According to r2SCAN+rVV10, polar orthorhombic (Pca21) Hf0.5Zr0.5O2 with N on 3.12% of the anion sites and compensating vacancies on 1.56% of the O sites ((111) epitaxial film, biaxial strain of 0%, alloy modelled by one Hf16Zr16O61N2 SQS, spatially uniform switching where the spacer layers turn polar and the polar layers turn into spacers) (remark: this method missed its lab check; real films switch at far lower fields) has an E_c (intrinsic, max. path slope, forward) of 12.5 MV/cm and a theoretical intrinsic coercivity from the steepest slope of the polarization-reversal path, backward of 8.8 MV/cm.
According to PBEsol, Be-doped polar orthorhombic ZrO2 (Pca2₁) with Be on 3.12% of cation sites and charge-compensating vacancies on 1.56% of O sites ((001)-oriented film at 0% epitaxial strain, biaxial, one Zr31BeO63 special quasirandom structure, uniform switching through the t-phase) (remark: the same calculation in r2SCAN+rVV10 missed its lab check; real films switch at far lower fields) has an E_c (intrinsic, max. path slope, forward) of 6.7 MV/cm and a theoretical intrinsic coercivity from the steepest slope of the polarization-reversal path, backward of 15.1 MV/cm.